Computed values

- TiHf₄C₅ (R3̄m), C-site B (site 3 of 3), 5% B: LDA density of states within about 0.4 eV of the Fermi level 0.175 states/eV per atom
- Al₁₆Ir₇Ti₆ (Fm3̄m), Al-site Ge (9-fold site), 1 in 16: PBE density of states within about 0.4 eV of the Fermi level 0.417 states/eV per atom
- Hf₃P₂ (Pnma): PBE density of states within about 0.4 eV of the Fermi level 0.434 states/eV per atom
- Co2FeAl (Fm-3m), Ga substituting for Fe, 1 in 8: PBE density of states within about 0.4 eV of the Fermi level 0.424 states/eV per atom, net spin moment of the cell 35 μB, largest spin moment on one atom 2.744 μB
- Al₆TaTi (P4/mmm), neutral vacancy on the Ti sublattice, 32-atom cell: LDA density of states within about 0.4 eV of the Fermi level 0.314 states/eV per atom
- VTiGe₄ (F222), vanadium-site Mn, 1 in 6: r2SCAN+rVV10 (remark: doubtful) density of states within about 0.4 eV of the Fermi level 0.400 states/eV per atom, spin polarisation near the Fermi level 4.38 %, net spin moment of the cell 3.833 μB, largest spin moment on one atom 3.364 μB
- Cu₃Pd (R3̄m), Pd-site Zn, under -1% of biaxial strain in the (111) plane, 25% Zn: PBEsol density of states within about 0.4 eV of the Fermi level 0.291 states/eV per atom
- Nb₃TaC₄ (P6̄m2), neutral vacancy on the Ta sublattice, 32-atom cell: PBE density of states within about 0.4 eV of the Fermi level 0.355 states/eV per atom
- TiHfN (Cmmm), neutral vacancy on the Ti sublattice, 24-atom cell: PBEsol density of states within about 0.4 eV of the Fermi level 0.562 states/eV per atom
- Co4NiSi10 (C2/m), neutral Ni interstitial, 45-atom cell: r2SCAN density of states within about 0.4 eV of the Fermi level 0.214 states/eV per atom
- VMoS₄ (P6̄m2): LDA density of states within about 0.4 eV of the Fermi level 0.402 states/eV per atom, largest spin moment on one atom 0.001 μB, spin polarisation near the Fermi level -8.89 %
- Al₅Mo (P1̄), Al-site Ge (next to 9 Al and 3 Mo), 1 in 30: PBE density of states within about 0.4 eV of the Fermi level 0.287 states/eV per atom
- ε-FeSi-type NiSi, Ni-site Au, 12.5% Au: PBEsol density of states within about 0.4 eV of the Fermi level 0.415 states/eV per atom
- CdAg₂NI (P4/mmm): PBE density of states within about 0.4 eV of the Fermi level 0.117 states/eV per atom, highest zone-centre vibration of the computed cell 503.9 cm⁻¹
- In₂PSb (R3m), In-site Si (next to 3 P and 1 Sb), 1 in 14: PBE density of states within about 0.4 eV of the Fermi level 0.135 states/eV per atom
- LiC₆ (P6/mmm), C-site B, 2.78% B: r2SCAN density of states within about 0.4 eV of the Fermi level 0.153 states/eV per atom
- In₂AsBi, 2D form: r2SCAN density of states within about 0.4 eV of the Fermi level 0.242 states/eV per atom
- CsCl-type PdMn, Pd-site Zn, 1 in 16: PBEsol density of states within about 0.4 eV of the Fermi level 0.629 states/eV per atom, net spin moment of the cell 0.000 μB, largest spin moment on one atom 3.765 μB
- Sn2PbSi (Pmm2): SCAN density of states within about 0.4 eV of the Fermi level 0.145 states/eV per atom
- TaVC (P-3m1), Zr substituting for V, 1 in 8: r2SCAN density of states within about 0.4 eV of the Fermi level 0.437 states/eV per atom
- CuZr2Sb3 (P-4m2): PBEsol density of states within about 0.4 eV of the Fermi level 0.591 states/eV per atom
- BiSnCu₂ (P6̄m2): PBE (remark: doubtful) density of states within about 0.4 eV of the Fermi level 0.391 states/eV per atom
- NiCo₂Si₆ (C2/m): r2SCAN density of states within about 0.4 eV of the Fermi level 0.235 states/eV per atom
- body-centered cubic Nb, neutral vacancy, 32-atom cell: r2SCAN density of states within about 0.4 eV of the Fermi level 1.189 states/eV per atom
- In₄La₃Cl (I4/mcm): WC density of states within about 0.4 eV of the Fermi level 0.452 states/eV per atom
- Os₄LaAs₁₂ (Im3̄), neutral vacancy on the As sublattice, 34-atom cell: PBE density of states within about 0.4 eV of the Fermi level 0.227 states/eV per atom
- CuAu₂ (P3̄m1), Au-site In, 1 in 18: PBEsol density of states within about 0.4 eV of the Fermi level 0.302 states/eV per atom
- CdSnSbBi (R3m): PBE density of states within about 0.4 eV of the Fermi level 0.192 states/eV per atom
- CuNiSi (F4̄3m), Cu-site Zn, 1 in 8: PBEsol density of states within about 0.4 eV of the Fermi level 0.460 states/eV per atom
- Hf6NbN7 (R-3m), O substituting for N (site 2 of 4), 14.3% O: AM05 (remark: doubtful: the average over energy may be far from the value at the Fermi level itself, and can even change the other way) density of states within about 0.4 eV of the Fermi level 0.335 states/eV per atom
- TiZrCSe (R3m): RPBE density of states within about 0.4 eV of the Fermi level 0.370 states/eV per atom
- Ti₃ZrSi₄ (Pm), neutral Ti on the Zr site, 32-atom cell: PBE density of states within about 0.4 eV of the Fermi level 0.424 states/eV per atom